Simulation summary

Nb1 Se4 V1 [P-6m2]
functional: r2SCAN+rVV10
density: 5.93 g/cm^3
ΔE vs. competing phases: 25 meV/atom
cohesive energy per atom: 4.65 eV/atom
Fermi-level density of states: 0.25 per eV per atom

Fe2 Se3 [R-3c]
functional: DFT-HSE06
calculated electronic band gap: 0.90 eV

HgGe2Bi2 [P1]
functional: r2SCAN+rVV10
mean atomic volume: 29.4 Å^3/atom

Bi5 Ni2 Sc1 Y2 [I-42d]
functional: r2SCAN+rVV10
density: 9.15 g/cm^3
ΔE vs. competing phases: 251 meV/atom
cohesive energy per atom: 3.97 eV/atom
Fermi-level density of states: 0.54 per eV per atom